DFT results

- CdZn3W4O16 (P2), +1% biaxial strain in the (100) plane: DFT-r2SCAN static εr 18.6
- barium triselenide (#41): DFT-PBEsol effective mass of electrons 0.45 m₀
- Be3MgSeTe3 (R3m): DFT-r2SCAN calculated band-gap energy 1.98 eV
- Ta2ZnGa3 (R-3m): WC (remark: doubtful: it includes the strain energy of another functional's geometry) E_form -0.15 eV per atom